At the DFT-r2SCAN level, Sr2Cu3Ga5 (P-4m2) shows a ⟨V_Bader⟩(Sr) of 18.5 Å3, a ⟨V_Bader⟩(Cu) of 17.6 Å3 and a ⟨V_Bader⟩(Ga) of 20.7 Å3.

At the DFT-r2SCAN level, nickel iron sulfide (Ni₂FeS₄) (Fd3̄m) shows a ⟨V_Bader⟩(Ni) of 9.6 Å3, a ⟨V_Bader⟩(Fe) of 12.2 Å3 and a ⟨V_Bader⟩(S) of 20.1 Å3.

According to DFT-r2SCAN, NaGd(NH₂)₄ (C2/c) has a ⟨V_Bader⟩(Na) of 9.1 Å3, a ⟨V_Bader⟩(Gd) of 15.7 Å3, a ⟨V_Bader⟩(N) of 19.0 Å3 and a ⟨V_Bader⟩(H) of 4.7 Å3.

According to r²SCAN+rVV10, C₂₆H₂₄Cl₂CoN₈O₁₀S₂ (P1̄) has a ⟨V_Bader⟩(Co) of 9.4 Å3, a ⟨V_Bader⟩(C) of 9.9 Å3, a ⟨V_Bader⟩(O) of 16.4 Å3, a ⟨V_Bader⟩(N) of 13.8 Å3, a ⟨V_Bader⟩(H) of 5.9 Å3 and a ⟨V_Bader⟩(S) of 24.9 Å3.

According to DFT-r2SCAN, Rh2GaSn (P4/mmm) has a ⟨V_Bader⟩(Rh) of 16.9 Å3, a ⟨V_Bader⟩(Ga) of 11.3 Å3 and a ⟨V_Bader⟩(Sn) of 15.9 Å3.

According to DFT-r2SCAN, YPd₄Ga₂ intermetallic (P4₂/mnm) has a ⟨V_Bader⟩(Y) of 15.7 Å3, a ⟨V_Bader⟩(Pd) of 18.7 Å3 and a ⟨V_Bader⟩(Ga) of 14.2 Å3.

According to DFT-r2SCAN, monoclinic RbH₂PO₄ (P2₁/m) has a ⟨V_Bader⟩(Rb) of 26.6 Å3, a ⟨V_Bader⟩(H) of 1.2 Å3, a ⟨V_Bader⟩(P) of 2.9 Å3 and a ⟨V_Bader⟩(O) of 18.1 Å3.

At the r²SCAN+rVV10 level, C₁₃H₁₂F₃NO₂ (P2₁) shows a ⟨V_Bader⟩(C) of 8.9 Å3, a ⟨V_Bader⟩(H) of 6.2 Å3, a ⟨V_Bader⟩(O) of 16.0 Å3, a ⟨V_Bader⟩(N) of 16.3 Å3 and a ⟨V_Bader⟩(F) of 15.1 Å3.

According to DFT-r2SCAN, MgP2 (Pna21) has a ⟨V_Bader⟩(Mg) of 7.3 Å3 and a ⟨V_Bader⟩(P) of 31.0 Å3.

At the r²SCAN+rVV10 level, AgGa5Te8 (P-42m) shows a ⟨V_Bader⟩(Ag) of 24.6 Å3, a ⟨V_Bader⟩(Ga) of 18.3 Å3 and a ⟨V_Bader⟩(Te) of 39.2 Å3.

According to DFT-r2SCAN, ordered Ta₂.₅Nb₂.₅W (C2/m) has a ⟨V_Bader⟩(Ta) of 17.6 Å3, a ⟨V_Bader⟩(Nb) of 16.3 Å3 and a ⟨V_Bader⟩(W) of 20.9 Å3.

According to DFT-r2SCAN, SrMg₇Ag₅ intermetallic (Imm2) has a ⟨V_Bader⟩(Sr) of 20.9 Å3, a ⟨V_Bader⟩(Mg) of 10.7 Å3 and a ⟨V_Bader⟩(Ag) of 35.5 Å3.

At the DFT-r2SCAN level, bismuth niobium selenide (BiNbSe₂) (R3̄m) shows a ⟨V_Bader⟩(Bi) of 32.5 Å3, a ⟨V_Bader⟩(Nb) of 13.9 Å3 and a ⟨V_Bader⟩(Se) of 26.1 Å3.

At the DFT-r2SCAN level, MoNiRh₂ intermetallic (Pmmn) shows a ⟨V_Bader⟩(Mo) of 12.6 Å3, a ⟨V_Bader⟩(Ni) of 10.9 Å3 and a ⟨V_Bader⟩(Rh) of 14.8 Å3.

At the DFT-r2SCAN level, Ta₃Rh₃Pd₂ intermetallic (Pmmm) shows a ⟨V_Bader⟩(Ta) of 13.6 Å3, a ⟨V_Bader⟩(Rh) of 16.3 Å3 and a ⟨V_Bader⟩(Pd) of 16.3 Å3.

According to DFT-r2SCAN, ScHfZrRh intermetallic (P4mm) has a ⟨V_Bader⟩(Sc) of 12.6 Å3, a ⟨V_Bader⟩(Hf) of 17.8 Å3, a ⟨V_Bader⟩(Zr) of 24.6 Å3 and a ⟨V_Bader⟩(Rh) of 25.0 Å3.

According to r²SCAN+rVV10, cesium manganese tin selenide (Cs₂MnSnSe₄) (Fddd) has a ⟨V_Bader⟩(Cs) of 39.9 Å3, a ⟨V_Bader⟩(Mn) of 15.3 Å3, a ⟨V_Bader⟩(Sn) of 20.3 Å3 and a ⟨V_Bader⟩(Se) of 41.1 Å3.

According to DFT-r2SCAN, palladium bismuth selenide (Pd₃Bi₂Se₂) (I2₁3) has a ⟨V_Bader⟩(Pd) of 18.7 Å3, a ⟨V_Bader⟩(Bi) of 25.1 Å3 and a ⟨V_Bader⟩(Se) of 24.1 Å3.

At the r²SCAN+U level, potassium lithium neptunium bromide (KLiNpBr₆) (P3̄1c) shows a ⟨V_Bader⟩(K) of 23.0 Å3, a ⟨V_Bader⟩(Li) of 4.0 Å3, a ⟨V_Bader⟩(Np) of 19.6 Å3 and a ⟨V_Bader⟩(Br) of 42.9 Å3.

At the DFT-r2SCAN level, δ-MoN (P6₃mc) shows a ⟨V_Bader⟩(Mo) of 10.8 Å3 and a ⟨V_Bader⟩(N) of 9.3 Å3.

According to DFT-r2SCAN, Mg₅Pt₂Ga₅ intermetallic (C2/m) has a ⟨V_Bader⟩(Mg) of 6.7 Å3, a ⟨V_Bader⟩(Pt) of 29.9 Å3 and a ⟨V_Bader⟩(Ga) of 24.7 Å3.

According to DFT-r2SCAN, platinum germanide (Pt₂Ge₃) (P2₁/m) has a ⟨V_Bader⟩(Pt) of 21.1 Å3 and a ⟨V_Bader⟩(Ge) of 16.3 Å3.

According to DFT-r2SCAN, NbV₂Ru₃ intermetallic (Pmma) has a ⟨V_Bader⟩(Nb) of 12.1 Å3, a ⟨V_Bader⟩(V) of 10.0 Å3 and a ⟨V_Bader⟩(Ru) of 18.0 Å3.

According to DFT-r2SCAN, Y6C3TeS2 (C2/m) has a ⟨V_Bader⟩(Y) of 14.6 Å3, a ⟨V_Bader⟩(C) of 21.7 Å3, a ⟨V_Bader⟩(Te) of 34.4 Å3 and a ⟨V_Bader⟩(S) of 27.9 Å3.